TASK predicts that an O vacancy with added NH near the interface of amorphous HfO2 on monolayer WS2 (1.1 Å into the amorphous HfO2 from interface 1) (remark: one site in one model; one charge is only metastable; the glass itself may hold the carrier; the passivant doesn't stay bonded at the defect; the same calculation in HSE06 missed its lab check) has an Et − EV (+3/+2, ML WS2) of -0.77 eV.